{"formula": "SrCaSn2O6", "sg": "Fm-3m", "case": "at 5 GPa", "xc": "HSE06", "calculated band gap [eV]": 3.82}
{"formula": "tetragonal AlInHgTe4", "sg": "No. 82", "case": "+2.4% [110] uniaxial strain", "xc": "MACE-MPA-0 (machine-learned potential)", "energy relative to the unstrained cell [meV/atom]": 2.129, "uniaxial stress, positive in tension [GPa]": 0.778}
{"formula": "anatase titanium(IV) oxide", "case": "uniaxial ε_[001] = +2%, ε⊥ = 0", "xc": "rigid-ion Morse (force field)", "energy relative to the unstrained cell [meV/atom]": 2.836, "uniaxial stress, positive in tension [GPa]": 3.891}
{"formula": "rock-salt zirconium(III) nitride", "xc": "PBE", "remark": "without LO-TO splitting", "highest zone-center phonon [cm⁻¹]": 477}